According to r²SCAN, the (001) Ag2SnSr2 surface [No. 15] (terminated by half a plane of Sr, with 2 Ag beneath) has a WF of 2.9 eV.
At the r²SCAN level, the (10-11) Hf2InN surface [No. 194] (terminated by half a plane of N, with In beneath) shows a WF of 3.9 eV.
According to r²SCAN, the (001) GeYb2 surface [No. 62] (Yb-terminated, with Ge beneath) has a WF of 3.2 eV.
According to r²SCAN, the (001) surface of CaIrGe3 [I4mm] (ending in half a plane of Ca over Ir) has a WF of 3.0 eV.
According to r2SCAN+rVV10, the (001) surface of PbYb2S4 [Pnma] (ending in S over S and Pb) has a WF of 5.0 eV.
At the r²SCAN level, the (100) surface of Pd2In [Pnma] (ending in Pd over Pd and In) shows a WF of 4.3 eV.
At the r²SCAN level, the (103) ThCr2Si2-type CeIr2Si2 surface (Ir-terminated, with Si, pattern: 2 of 2 that end so beneath) shows a WF of 3.8 eV.
According to r²SCAN, the (111) Co2SiV surface [No. 225] (Co-terminated, with Si beneath) has a WF of 3.7 eV.
At the r2SCAN+rVV10 level, the (010) surface of Na2YbCdSb2 [Pmc21] (ending in Sb over Na) shows a WF of 4.0 eV.
According to r²SCAN, the (10-10) Cu2LaScSi2 surface [No. 164] (terminated by half a plane of LaSc, with CuSi beneath) has a WF of 2.6 eV.
According to r²SCAN, the (001) B5Y2 surface [No. 14] (B-terminated, with Y beneath) has a WF of 3.6 eV.
At the r2SCAN+rVV10 level, the (001) La2NiSb surface [No. 62] (La-terminated, with Sb beneath) shows a WF of 2.9 eV.
According to r²SCAN, the (101) surface of ZrCuSn2 [P4/nmm] (ending in Sn over CuSn) has a WF of 4.7 eV.
At the r²SCAN level, the (110) surface of V6SiSb [Pm-3] (ending in half a plane of V over V) shows a WF of 3.9 eV.
According to r²SCAN, the (001) BaPtSn3 surface [No. 107] (Ba-terminated, with Sn beneath) has a WF of 2.1 eV.
At the r²SCAN level, the (011) surface of BaGe5 [Imma] (ending in Ge over Ge and Ge) shows a WF of 4.0 eV.
According to r²SCAN, the (11-21) AgAu2In3Y3 surface [No. 189] (AgIn-terminated, with Y beneath) has a WF of 4.1 eV.
According to r2SCAN+rVV10, the (10-11) AuN4Sr8 surface [No. 166] (terminated by 2 Sr, with 2 N beneath) has a WF of 2.5 eV.
At the r²SCAN level, the (001) AuCa2N surface [No. 63] (AuCa2N-terminated, with AuCa2N beneath) shows a WF of 3.1 eV.
According to r2SCAN+rVV10, the (001) Ge2SbTe4 surface [No. 12] (terminated by half a plane of Ge, with Te beneath) has a WF of 4.8 eV.
At the r²SCAN level, the (111) surface of γ-Si3N4 [Fd-3m] (ending in half a plane of Si over Si and 4 N) shows a WF of 5.5 eV.
At the r2SCAN+rVV10 level, the (001) samarium ditelluride surface [No. 129] (Te-terminated, with Sm beneath) shows a WF of 4.9 eV.
According to r²SCAN, the (121) Co4Ga surface [No. 87] (Co4Ga-terminated, with Co4Ga beneath) has a WF of 4.9 eV.
At the r²SCAN level, the (0001) surface of Ho3Mn3Ga2Si [P-62m] (ending in Ho3Si over Mn3Ga2) shows a WF of 3.5 eV.